{"compound": "Ca-Tm-In compound CaTmIn6", "space_group": "P4/mmm", "method": "r2SCAN", "formation energy [eV/atom]": -0.44}
{"compound": "Cu2GeTeS2", "space_group": "Cc", "method": "HSE06", "net magnetic moment [μB/atom]": 0.00}
{"compound": "Mo3N2", "space_group": "R-3m", "system": "dilute Pd solute", "method": "r2SCAN", "heat of solution of Pd [eV]": 0.84, "heat of solution of Pd at saturation [eV]": 1.01, "change of volume by one atom of Pd [Å³]": 0.2}
{"compound": "half-Heusler YNiBi", "method": "r2SCAN", "formation energy [eV/atom]": -0.76}